Simulation summary

PBEsol on HSE06 geometries gives the complex formed by a Ga vacancy and H at an interstitial site (V_Ga–H_i) in GaN (charge 0, spin 1, about Cs symmetry, nucleus: Ga with 4 N at 1.93 to 1.95 Å, 1.93 Å from the atom with the most spin, mean of 2 alike, the lower in isotropic coupling's size of 2 such) a quadrupole coupling eQVzz/h of ⁶⁹Ga of 10.2 MHz and a net spin on the atom (in its Voronoi cell) of -0.002 electrons.